Task: estimate the DD-PBE0 on HSE06 geometries result for a v$_{\mathrm{O}}$-v$_{\mathrm{Ge}}$ pair in hexagonal germania (charge +1, spin 1/2, about C1 symmetry, nucleus: Ge with 4 O at 1.74 to 1.77 Å, 1.77 Å from the atom with the most spin) (remark: the isotropic part lacks core polarization).
Answer: isotropic ⁷³Ge hyperfine constant 27.7 MHz and b(⁷³Ge) (hyperfine tensor with A∥ = a + 2b) -0.67 MHz

Task: estimate the DD-PBE0 on HSE06 geometries result for a Cr$_{\mathrm{Ge}}$ center in germanium-I (at the measured lattice, charge 0, spin 1, about Td symmetry, nucleus: Ge with 3 Ge at 2.45 Å and 1 Cr at 2.48 Å, 2.48 Å from the atom with the most spin, mean of 4 alike) (remark: may be spin-contaminated; the isotropic part lacks core polarization).
Answer: isotropic ⁷³Ge hyperfine constant 28.1 MHz and b(⁷³Ge) (hyperfine tensor with A∥ = a + 2b) 3.42 MHz